[PET-MAD-S 1.6 (machine-learned potential)] Sn₂GeTe₃Se₃, atomically thin sheet: alloy formation energy referenced to the corresponding Sn₂GeSe₆ and Sn₂GeTe₆ sheets = 29.62 meV/atom